FrY₂F₇ (Cmmm), neutral interstitial Y (Yᵢ), 30-atom supercell, elemental reference states by HSE06 → E_f 4.74 eV
HfTiNbN₃ (P3m1) by SevenNet-0 (machine-learned potential) → formation energy -1.52 eV/atom
Pd₂CuSn (P4/mmm), Sn-site In (In_Sn), 1 in every 8 substituted by PET-OMAD-S (machine-learned potential) → energy of substitution -0.13 eV
Y3ScIn4 (P4/mmm), neutral In vacancy (8-fold site), 32-atom cell, from the pure elements by r2SCAN+SOC (remark: doubtful: it includes the strain energy of another functional's geometry) → E_f 1.40 eV
Sc₂N (P6₃mc) by r2SCAN+D3(BJ) → D(E) averaged from about 0.2 eV below to about 0.2 eV above E_F 0.693 states/eV per atom
KO₂Cl (Cmcm), O-site P (P_O), 6.25% P-doped by r²SCAN → unit cell dimension a 6.214 Å, cell parameter along the b axis 6.587 Å, length of lattice vector c 7.429 Å, mean separation between the doped site and its nearest neighbour (NN) 1.990 Å, change in average atomic volume 6.485 %
MgTi5 (P-6m2), neutral Ti vacancy (site 3 of 3), 24-atom cell by r²SCAN (remark: doubtful: the cell, or its vacuum, may be too small for this result) → average outward displacement of the defect's nearest neighbors -0.001 Å
HfCuGe2 (P4/nmm), Ti substituting for Hf, 1 in 8 by PET-OMat-S (machine-learned potential) → energy of substitution 0.35 eV
CaRh₂Si₂ (I4/mmm), (100) surface, 6.1 Å thick layer by r²SCAN → mean nearest-neighbor separation 2.504 Å, film thickness (nucleus to nucleus) 4.176 Å, closest atom–atom distance 2.337 Å
Hf₄SnS₃Se₇ (P3m1), Hf-site In (In_Hf) (site 2 of 4), 1 in every 12 substituted by r2SCAN+rVV10 (remark: doubtful) → computed largest gap near E_F 0.431 eV
La₄Te₇ (Cmm2) by rev-vdW-DF2 → D(E) averaged from about 0.4 eV below to about 0.4 eV above E_F 0.149 states/eV per atom
V₅Ge (Cmmm), (100) surface, 10.3 Å thick layer by r2SCAN+D3(BJ)-ATM+SOC → E_vac − E_F 4.91 eV